We ran r²SCAN molecular dynamics on the recoil ejection of SiF from the surface of pristine Si(100) in the p(2×2) buckled-dimer reconstruction after an uptake of 5.1 F atoms nm⁻² (one run with SiF recoiling as a unit at an initial 8.243 eV along the outward normal, bound to the surface by 3 Si–Si bonds, its Si starting 1.51 Å below the uppermost atom, 1.18 nm² supercell at 0 K) and found that its sphere-integrated magnetic moment on the SiF fragment after 109.4 fs is 0.17 μB and its sphere-integrated magnetic moment on the SiF fragment after 135.55 fs is 0.19 μB.